1. Ge–H bond of the SiGe model cluster Ge(SiH3)3–H oxidized by aqueous H2O2 in the presence of F⁻, 3 extra explicit H2O, preassociated etchant at 1 mol/L, concerted oxidation: ωB97M-V/SMD//B3LYP-D4 (remark: this method missed its lab check; B3LYP-D4 and ωB97M-V disagree, so the saddle may be misplaced; probably too high, as this functional overestimates saddles with a long O-O bond; ωB97M-V's barriers for Ge and SiGe are far above those from measured etch rates) gas-phase electronic part of the Gibbs energy barrier at 25 °C 109.3 kJ/mol, continuum solvation part of the Gibbs energy barrier at 25 °C 10.9 kJ/mol, zero-point part of the Gibbs energy barrier at 25 °C -9.1 kJ/mol, thermal enthalpy part of the Gibbs energy barrier at 25 °C 4.3 kJ/mol, entropic (-TΔS) part of the Gibbs energy barrier at 25 °C 41.1 kJ/mol
2. Si–Si bond oxidation by ClO⁻ in water at a SiF2-Si edge site of the H-capped Si10 cage cluster modeling Si(100), single-step oxidation in 1 M etchant, 3 extra water molecules treated explicitly: ωB97M-V/SMD//B3LYP-D4 (remark: this method missed its lab check; rough, as its top isn't a saddle; only the oxidant's O transfer was searched, and its Cl transfer may be much faster) gas-phase electronic part of the Gibbs energy barrier at 25 °C -100.8 kJ/mol, continuum solvation part of the Gibbs energy barrier at 25 °C 57.6 kJ/mol, zero-point part of the Gibbs energy barrier at 25 °C 13.4 kJ/mol, thermal enthalpy part of the Gibbs energy barrier at 25 °C -1.8 kJ/mol, entropic (-TΔS) part of the Gibbs energy barrier at 25 °C 64.3 kJ/mol
3. F⁻/NH4⁺-driven aqueous cleavage of the Si-N bond in the SiO_xN_y model cluster Si(OSiH3)(NH2)2-NHSiH3, associative route in 1 M pre-associated etchant with 3 extra explicit solvent waters: ωB97M-V/SMD//B3LYP-D4 (remark: this method missed its lab check; probably overstates the barrier, as another protonated group would leave first; ωB97M-V's Si-N barriers are far below those from measured etch rates) gas-phase electronic part of the Gibbs energy barrier at 25 °C 90.8 kJ/mol, continuum solvation part of the Gibbs energy barrier at 25 °C -27.1 kJ/mol, zero-point part of the Gibbs energy barrier at 25 °C -10.2 kJ/mol, thermal enthalpy part of the Gibbs energy barrier at 25 °C -2.5 kJ/mol, entropic (-TΔS) part of the Gibbs energy barrier at 25 °C 5.3 kJ/mol
4. Si–H bond of the cluster SiH2(NH2)–H (hydrogen-rich nitride/polysilazane model) oxidized by aqueous H2O2, stepwise oxidation mechanism, 3 additional explicit waters, etchant concentration 1 mol/L: ωB97M-V/SMD//B3LYP-D4 (remark: this method missed its lab check; probably overstates the barrier, as another protonated group would leave first; probably too high, as this functional overestimates saddles with a long O-O bond) gas-phase electronic part of the Gibbs energy barrier at 25 °C 69.9 kJ/mol, continuum solvation part of the Gibbs energy barrier at 25 °C 32.1 kJ/mol, zero-point part of the Gibbs energy barrier at 25 °C -7.3 kJ/mol, thermal enthalpy part of the Gibbs energy barrier at 25 °C -1.5 kJ/mol, entropic (-TΔS) part of the Gibbs energy barrier at 25 °C 4.6 kJ/mol
5. Ga–As oxidation by Cl2(aq) in GaAs modeled as the Ga(OH)2(H2O)-AsH2 cluster, stepwise oxidation mechanism, 3 additional explicit waters, etchant concentration 1 mol/L: ωB97M-V/SMD//B3LYP-D4 (remark: this method missed its lab check; rough, as its top isn't a saddle; the metal has fewer neighbors than in many solids, so may react far more easily than its film; the metal may hold too few waters; ωB97M-V's barriers on metals are below measured ones) gas-phase electronic part of the Gibbs energy barrier at 25 °C -141.6 kJ/mol, continuum solvation part of the Gibbs energy barrier at 25 °C 77.3 kJ/mol, zero-point part of the Gibbs energy barrier at 25 °C 12.9 kJ/mol, thermal enthalpy part of the Gibbs energy barrier at 25 °C -4.9 kJ/mol, entropic (-TΔS) part of the Gibbs energy barrier at 25 °C 65.5 kJ/mol
6. the aqueous cleavage of the Si-Cl bond of Si(SiH3)3-Cl (a cluster model of silicon after a halogen's etch) by water, 1 further explicit water, in pure water, direct path with no adduct: ωB97M-V/SMD//B3LYP-D4 (remark: this method missed its lab check; rough, as its top isn't a saddle; a lower path may exist) gas-phase electronic part of the Gibbs energy barrier at 25 °C 256.0 kJ/mol, continuum solvation part of the Gibbs energy barrier at 25 °C -215.8 kJ/mol, zero-point part of the Gibbs energy barrier at 25 °C 7.1 kJ/mol, thermal enthalpy part of the Gibbs energy barrier at 25 °C -3.1 kJ/mol, entropic (-TΔS) part of the Gibbs energy barrier at 25 °C 40.1 kJ/mol
7. W–N bond cleavage in WO2(OH)-NHWO2OH (a cluster model of an oxidized tungsten nitride surface) by HF in aqueous solution, extra explicit waters: 3, etchant: 1 M, path: new group binds to the metal first: ωB97M-V/SMD//B3LYP-D4 (remark: this method missed its lab check; the metal has fewer neighbors than in many solids, so may react far more easily than its film; the metal may hold too few waters; ωB97M-V's barriers on metals are below measured ones; forms with a further bridge, which can be much lower, were left out) gas-phase electronic part of the Gibbs energy barrier at 25 °C 44.0 kJ/mol, continuum solvation part of the Gibbs energy barrier at 25 °C -26.2 kJ/mol, zero-point part of the Gibbs energy barrier at 25 °C -7.2 kJ/mol, thermal enthalpy part of the Gibbs energy barrier at 25 °C 2.0 kJ/mol, entropic (-TΔS) part of the Gibbs energy barrier at 25 °C -4.6 kJ/mol
8. Si-Si bond cleavage in SiH2(SiH3)-SiH3 (a cluster model of silicon) by HF in aqueous solution, 4 extra explicit H2O, [etchant] = 1 M, direct route, no adduct: ωB97M-V/SMD//B3LYP-D4 (remark: this method missed its lab check) gas-phase electronic part of the Gibbs energy barrier at 25 °C 109.5 kJ/mol, continuum solvation part of the Gibbs energy barrier at 25 °C -48.2 kJ/mol, zero-point part of the Gibbs energy barrier at 25 °C -3.1 kJ/mol, thermal enthalpy part of the Gibbs energy barrier at 25 °C 2.1 kJ/mol, entropic (-TΔS) part of the Gibbs energy barrier at 25 °C 46.9 kJ/mol
9. aqueous cleavage of the Si-O bond of SiF-O at a corner of the prism Si6O9, on the edge between its two triangles, whose other corners bear H (a cluster model of SiO2) by HF with H3O⁺, associative route in 1 M pre-associated etchant with 3 extra explicit solvent waters: ωB97M-V/SMD//B3LYP-D4 (remark: this method missed its lab check) gas-phase electronic part of the Gibbs energy barrier at 25 °C -37.2 kJ/mol, continuum solvation part of the Gibbs energy barrier at 25 °C 30.5 kJ/mol, zero-point part of the Gibbs energy barrier at 25 °C 13.5 kJ/mol, thermal enthalpy part of the Gibbs energy barrier at 25 °C 1.3 kJ/mol, entropic (-TΔS) part of the Gibbs energy barrier at 25 °C 55.1 kJ/mol
10. aqueous etch step in which water breaks the Si-H bond of Si(SiH3)2F-H (cluster model for silicon) with the aid of H3PO4, plus 3 explicit H2O, etchant conc. 1 M, proceeding associatively: ωB97M-V/SMD//B3LYP-D4 (remark: this method missed its lab check) gas-phase electronic part of the Gibbs energy barrier at 25 °C 30.4 kJ/mol, continuum solvation part of the Gibbs energy barrier at 25 °C 13.4 kJ/mol, zero-point part of the Gibbs energy barrier at 25 °C -11.5 kJ/mol, thermal enthalpy part of the Gibbs energy barrier at 25 °C -0.4 kJ/mol, entropic (-TΔS) part of the Gibbs energy barrier at 25 °C 54.8 kJ/mol
11. the aqueous cleavage of the Si-Si bond of Si(OH)3-SiH2PH2 (a cluster model of phosphorus-doped silicon) by HF2⁻, 3 further explicit waters, etchant at 1 mol/L, associative path: ωB97M-V/SMD//B3LYP-D4 (remark: this method missed its lab check) gas-phase electronic part of the Gibbs energy barrier at 25 °C -131.9 kJ/mol, continuum solvation part of the Gibbs energy barrier at 25 °C 114.9 kJ/mol, zero-point part of the Gibbs energy barrier at 25 °C 13.1 kJ/mol, thermal enthalpy part of the Gibbs energy barrier at 25 °C -2.8 kJ/mol, entropic (-TΔS) part of the Gibbs energy barrier at 25 °C 60.0 kJ/mol
12. the aqueous cleavage of the Si-O bond of SiF3-OTi(OH)3 (a cluster model of a silicate of Ti) by HF with H3O⁺, 3 further explicit waters, etchant at 1 mol/L, its parts already together, associative path: ωB97M-V/SMD//B3LYP-D4 (remark: this method missed its lab check; the metal has fewer neighbors than in many solids, so may react far more easily than its film; the metal may hold too few waters; forms with a further bridge, which can be much lower, were left out) gas-phase electronic part of the Gibbs energy barrier at 25 °C 160.5 kJ/mol, continuum solvation part of the Gibbs energy barrier at 25 °C -121.3 kJ/mol, zero-point part of the Gibbs energy barrier at 25 °C -6.3 kJ/mol, thermal enthalpy part of the Gibbs energy barrier at 25 °C -0.3 kJ/mol, entropic (-TΔS) part of the Gibbs energy barrier at 25 °C 0.1 kJ/mol
13. aqueous cleavage of the Si-O bond of Si(OH)3-OB(OH)3⁻ (a cluster model of borosilicate glass) by HF with H3PO4, associative route in 1 M pre-associated etchant with 3 extra explicit solvent waters: ωB97M-V/SMD//B3LYP-D4 (remark: this method missed its lab check) gas-phase electronic part of the Gibbs energy barrier at 25 °C 1.8 kJ/mol, continuum solvation part of the Gibbs energy barrier at 25 °C 40.6 kJ/mol, zero-point part of the Gibbs energy barrier at 25 °C 4.7 kJ/mol, thermal enthalpy part of the Gibbs energy barrier at 25 °C -3.7 kJ/mol, entropic (-TΔS) part of the Gibbs energy barrier at 25 °C 10.4 kJ/mol
14. reaction in which H2PO4⁻ cleaves the B–O bond of the borosilicate glass model fragment B(OH)F-OSi(OH)3 in an aqueous medium, plus 3 explicit H2O, etchant conc. 1 M, proceeding associatively: ωB97M-V/SMD//B3LYP-D4 (remark: this method missed its lab check) gas-phase electronic part of the Gibbs energy barrier at 25 °C 45.5 kJ/mol, continuum solvation part of the Gibbs energy barrier at 25 °C -2.8 kJ/mol, zero-point part of the Gibbs energy barrier at 25 °C -1.5 kJ/mol, thermal enthalpy part of the Gibbs energy barrier at 25 °C -0.1 kJ/mol, entropic (-TΔS) part of the Gibbs energy barrier at 25 °C -0.5 kJ/mol